formula	theory	remark	result
monolayer platinum ditelluride stacked on monolayer HfSSe	r2SCAN+rVV10	unreliable, as it has next to no gap	binding energy 14.4 meV/Å²; spacing 3.58 Å; interface dipole -0.263 eV
magnesium chloride (0001) [P-3m1] on top of MgO2H2(0001) [P-3m1]	r2SCAN+rVV10 with HSE06 band edges	-	valence offset (film less substrate) -3.43 eV; conduction offset (film less substrate) -2.97 eV
monolayer MgPSe3 stacked on monolayer In2Se3-oct	HSE06 with r2SCAN's spin-orbit shift	-	theoretical lower sheet's gap 1.50 eV; theoretical upper sheet's gap 3.04 eV
junction between Al0.625In0.375As and GaSb0.4375As0.5625, strained to InP (001)	HSE06+SOC	-	electron barrier from the first layer into the second -0.250 eV; hole barrier from the first layer into the second -0.670 eV; theoretical first layer's gap 1.61 eV; theoretical second layer's gap 0.690 eV
P63/mmc BaNiO3(11-20) on P4/nmm NaMgAs(001)	r2SCAN+rVV10 with HSE06 band edges	-	valence offset (film less substrate) -2.55 eV; conduction offset (film less substrate) -1.11 eV
zirconia(110) [Pca21] with a cadmium cyanamide (01-12) [R-3m] overlayer	r2SCAN+rVV10	-	work of separation 1.72 J/m²; shortest distance across 2.26 Å; interface dipole 0.367 eV
copper(I) bromide (110) [F-43m] with a platinum(110) [Fm-3m] overlayer	r2SCAN+rVV10	-	shortest distance across 2.47 Å; interface dipole 0.475 eV
CaZnF4(101) [I41/a] on top of copper indium sulfide (101) [I-42d]	r2SCAN+rVV10 with HSE06 band edges	-	valence offset (film less substrate) -4.15 eV; conduction offset (film less substrate) 2.49 eV
Pd2Ge(11-21) [P-62m] with a zirconium disilicide (001) [Cmcm] overlayer	r2SCAN+rVV10	-	work of separation 2.72 J/m²; shortest distance across 2.35 Å; contact potential -0.530 eV
AlWO4(20-1) [C2/m] with a gold(110) [Fm-3m] overlayer	r2SCAN+rVV10	-	shortest distance across 2.18 Å; interface dipole -0.513 eV
Fm-3m VN(100) on F-43m CdSe(100)	r2SCAN+rVV10 with HSE06 band edges	this method failed a lab check: a barrier's change between two metals on one substrate	electron barrier -0.0980 eV; hole barrier 1.49 eV
monolayer platinum diselenide contacted by zirconium carbide (100)	r2SCAN+rVV10	-	unrelaxed work of separation 0.818 J/m²; spacing 2.89 Å; work function of the contact 3.88 eV; change of vacuum level on adding the sheet 0.666 eV
P63mc PbI2(0001) on Fd-3m Si(111)	r2SCAN+rVV10 with HSE06 band edges	-	valence offset (film less substrate) -1.67 eV; conduction offset (film less substrate) -0.583 eV
monolayer SrFI stacked on monolayer hafnium disulfide	r2SCAN+rVV10 with HSE06 band edges	-	electron barrier from the lower sheet into the upper 3.09 eV
a-Ga0.6Si0.4O1.03N0.44/gallium nitride insulator-semiconductor interface	dielectric-dependent PBE0	a learned potential made the glass	theoretical insulator gap 4.83 eV
monolayer titanium trisulfide contacted by palladium(111)	r2SCAN+rVV10	the sheet didn't stay whole	unrelaxed work of separation 1.93 J/m²; spacing 2.15 Å; work function of the contact 5.31 eV; change of vacuum level on adding the sheet -0.171 eV